PET-MAD-S 1.6 (machine-learned potential) run on trigonal C2SiTi (P3m1, No. 156), (11-20) surface, 4.9 Å slab finished: E_surf = 2.23 J/m²
DFT (r2SCAN) run on GeSi2N4 (P21/m), (010) surface, 4.4 Å film (remark: doubtful: it includes the strain energy of another functional's geometry) finished: E_surf = 2.87 J/m²
DFT-PBEsol run on monoclinic Al3Ga2Sb5 (C2, No. 5), (100) surface, 14.6 Å slab finished: E_surf = 0.83 J/m²
DFT (LDA) run on monoclinic CdNiPt2 (C2/m, No. 12), (010) surface, 4.1 Å slab finished: E_surf = 2.15 J/m²
DFT-PBEsol run on TaNbC2 (P-6m2), (11-20) surface, 4.5 Å film finished: E_surf = 2.84 J/m²
DFT-PBEsol run on AlTaO4 (Pbcn), (010) surface, 5.6 Å film finished: E_surf = 0.95 J/m²
PET-OMat-S (machine-learned potential) run on orthorhombic NiSi3Y (Cmmm, No. 65), (100) surface, 5.8 Å slab finished: E_surf = 1.50 J/m²
PET-MAD-S 1.6 (machine-learned potential) run on CO2 (P3221), (0001) surface, 7.7 Å film finished: E_surf = -0.87 J/m²
PET-MAD-S 1.6+D3(BJ) (machine-learned potential) run on antifluorite Li2S, (111) surface, 16.4 Å slab finished: E_surf = 0.60 J/m²
PET-MAD-S 1.6+D3(BJ) (machine-learned potential) run on monoclinic HfO4Zr (P21/m, No. 11), (010) surface, 5.2 Å slab finished: E_surf = 2.15 J/m²
r2SCAN+rVV10 run on C14 Laves phase Co2Ta, (10-10) surface, 4.1 Å slab (remark: doubtful: it includes the strain energy of another functional's geometry) finished: E_surf = 3.20 J/m²
AM05 run on TiSi (Cmmm), (010) surface, 10.5 Å film (remark: doubtful: it includes the strain energy of another functional's geometry) finished: E_surf = 1.49 J/m²
DFT (LDA) run on cubic Cu2Ni (Fm-3m, No. 225), (111) surface, 12.7 Å slab (remark: doubtful: it includes the strain energy of another functional's geometry) finished: E_surf = 1.34 J/m²
MACE-MPA-0 (machine-learned potential) run on L11 CuPt (R-3m, No. 166), (10-10) surface, 3.9 Å slab finished: E_surf = 1.69 J/m²
PET-OMat-S+D3(BJ) (machine-learned potential) run on rhombohedral NaNbO3 (R3c, No. 161), (11-20) surface, 5.4 Å slab finished: E_surf = 0.91 J/m²
DFT-PBEsol run on orthorhombic CsO2Rb (Imm2, No. 44), (100) surface, 6.3 Å slab finished: E_surf = 0.41 J/m²
r2SCAN+D3(BJ)-ATM run on NaLiGa8 (C2/m), (010) surface, 8.4 Å film (remark: doubtful: it includes the strain energy of another functional's geometry) finished: E_surf = 0.77 J/m²
PET-OMat-S+D3(BJ) (machine-learned potential) run on CuPt-type As2GaIn, (11-20) surface, 4.2 Å slab finished: E_surf = 0.59 J/m²
r2SCAN+D3(BJ)-ATM run on rhombohedral GaIn4P5 (R3m, No. 160), (11-20) surface, 8.2 Å slab finished: E_surf = 0.80 J/m²
DFT-PBE run on CoNiSi4 (R-3m), (11-20) surface, 3.8 Å film (remark: doubtful: it includes the strain energy of another functional's geometry) finished: E_surf = 1.47 J/m²
DFT (r2SCAN) run on rutile GeO2, (101) surface, 9.7 Å slab finished: E_surf = 1.76 J/m²
PET-OMAD-S (machine-learned potential) run on trigonal C3NbTa2 (P-3m1, No. 164), (10-10) surface, 10.9 Å slab finished: E_surf = 3.62 J/m²
MS2 run on antifluorite Na2Se, (110) surface, 19.3 Å slab (remark: doubtful: it includes the strain energy of another functional's geometry) finished: E_surf = 0.36 J/m²
PET-OMat-S (machine-learned potential) run on orthorhombic AlIn2P2Sb (Imm2, No. 44), (010) surface, 6.3 Å slab finished: E_surf = 0.58 J/m²
DFT-PBEsol run on trigonal Al2CaSi2 (P-3m1, No. 164), (11-20) surface, 8.3 Å slab finished: E_surf = 0.99 J/m²
DFT-PBE run on orthorhombic MoSi4W (Pmmn, No. 59), (010) surface, 11.8 Å slab finished: E_surf = 2.42 J/m²
DFT (LDA) run on Ni2GeSi (Pmn21), (100) surface, 6.7 Å film (remark: doubtful: it includes the strain energy of another functional's geometry) finished: E_surf = 2.06 J/m²
PET-OMat-S (machine-learned potential) run on InGa2PSb2 (I-4m2), (100) surface, 8.5 Å film finished: E_surf = 0.39 J/m²
DFT-PBEsol run on monoclinic MoN4Ta2W (Cm, No. 8), (010) surface, 4.6 Å slab finished: E_surf = 1.51 J/m²
DFT-PBE run on orthorhombic PdPtSi2 (Pmn21, No. 31), (100) surface, 7.1 Å slab (remark: doubtful: it includes the strain energy of another functional's geometry) finished: E_surf = 1.48 J/m²
AM05 run on AsGa, (110) surface, 4.0 Å slab finished: E_surf = 0.51 J/m² [experiment: surface energy 0.86 J/m² (zinc-blende, (110) face)]
DFT-PBE run on fluorite-type CoSi2, (110) surface, 9.5 Å slab finished: E_surf = 1.70 J/m²